rev-vdW-DF2//r²SCAN+rVV10 run on Si(nPr)Cl3 adsorbed on amorphous SiO2 with 4.1 F per nm², coverage 0.69 per nm², intact (remark: not checked against measurements; one small patch, and a learned potential made the glass; the surface is metastable, as it has a lower form) finished: adsorption energy (negative if bound) = -0.53 eV